A neutral missing gallium atom (site 6 of 6) in Ga6 In1 P7 (space group R3m) (42-atom cell) was studied in PBEsol (remark: doubtful: the moment doesn't fit the electron count, so bands are partly filled on this k-mesh), where its M_tot per cell equals 0.763 μB and its largest local magnetic moment (spin contribution) equals 0.137 μB.

Within HSE06, a neutral missing antimony atom in Ge1 In1 Sb1 Te4 (space group R3m) (28-atom cell) (remark: doubtful) is found to have a M_tot per cell of 0.250 μB and a largest local magnetic moment (spin contribution) of 0.042 μB.

A neutral missing molybdenum atom in Al1 Mo2 O8 Tl1 (space group P-3m1) (36-atom cell) was studied in r²SCAN+rVV10, where its M_tot per cell equals 6 μB and its largest local magnetic moment (spin contribution) equals 1.671 μB.

A neutral missing phosphorus atom (site 2 of 2) in As1 B4 P2 Sb1 (space group R3m) (72-atom cell) was studied in r2SCAN, where its M_tot per cell equals 1.006 μB and its largest local magnetic moment (spin contribution) equals 0.213 μB.